| compound | symmetry | case | observed | functional | remark | E_vac − EF [eV] |
|---|---|---|---|---|---|---|
| NbRhNi intermetallic | #38 | (100) facet, 17.3-Å-thick slab | - | r2SCAN+rVV10 | - | 4.55 |
| Sr₄Ca₃ intermetallic | - | (110) slab, t_film ≈ 10 Å, surface ∥ parent {110}_cubic, outermost Ca → Ba | - | BEEF-vdW | - | 2.76 |
| Mg5In2Sn2 | C2/m | (001) surface, 18.5 Å film | - | DFT-r2SCAN | - | 3.72 |
| ThSi2-type YSi₂ | - | (110) facet, 13.8-Å-thick slab | YSi2 (phase not stated): work function = 3.26 eV | HISS | - | 3.97 |
| MgRuIrGe | F-43m | (110) surface, 6.4 Å film | - | DFT-PBEsol | - | 4.43 |
| copper germanide Cu₅Ge | #65 | (100) facet, 5.5-Å-thick slab | - | DFT-PBEsol | - | 4.72 |
| V₄Pt₅Au intermetallic | #123 | (110) facet, 7.6-Å-thick slab | - | DFT-HSE06 | - | 4.88 |
| ScHfRuCo intermetallic | #99 | (110) facet, 6.7-Å-thick slab | - | DFT-HSE06 | doubtful | 4.28 |
| barium manganese iridium arsenide BaMnIrAs₂ | #119 | (100) facet, 3.9-Å-thick slab | - | DFT-HSE06 | not the ground state; doubtful | 3.94 |
| calcium tin selenide CaSn₄Se₆ | #35 | (010) facet, 8.8-Å-thick slab | - | DFT-r2SCAN | - | 5.15 |
| Sc₄Zn₃Al intermetallic | #166 | (112̄0) facet, 9.4-Å-thick slab | - | DFT-r2SCAN | - | 3.88 |
| YIrZn intermetallic | #63 | (100) facet, 4.1-Å-thick slab | - | DFT-r2SCAN | doubtful | 3.25 |
| BaMg₂Au intermetallic | #160 | (112̄0) facet, 9.6-Å-thick slab | - | DFT-HSE06 | - | 2.84 |
| LaAuGaAl₂ intermetallic | #44 | (100) facet, 4.3-Å-thick slab | - | DFT-HSE06 | - | 4.18 |
| scandium indium selenide Sc₂InSe | #194 | (112̄0) facet, 9.1-Å-thick slab | - | BEEF-vdW | - | 3.36 |
| IrNi₂ intermetallic | #139 | (001) facet, 5.1-Å-thick slab | - | OFR2 | - | 4.85 |